DFT results

formula; system; theory; remark; result
α-quartz SiO2(0001) with 9.7 geminal OH groups per nm²; etch step (*O)2Si(OH)2 + HCl(g) + H2O(g) → (*O)2SiCl(OH) + H2O(g) + H2O(g) (HCl replacing OH, with H2O as the proton's relay), cell area 1.44 nm²; HSE06-D3(BJ)//r2SCAN+rVV10; "r2SCAN+rVV10 missed its lab check on barriers; a higher saddle may lie on the way; the saddle covers only a later part of the step; the saddle covers only part of the step"; reverse barrier (from the adsorbed products) 0.53 eV
As DB (AsGaIn back-bonded) near Al2O3/In0.5Ga0.5As(001) with As termination; 1.4 Å into the In0.5Ga0.5As from interface 2, the lower As-terminated (001) face of In0.5Ga0.5As against Al2O3, total charge 0, reaction: among the atoms of As-H + HF, a step that breaks As-H, As-H and Al-F and forms As-F and H-H; RPBE; "one path at one site in one model; a more direct path may be much lower; the end is hardly a minimum; the climb out of an intermediate well exceeds this barrier; more than one step, with one saddle converged; no saddle lies above both ends; not checked against measurements"; reverse barrier 0.00 eV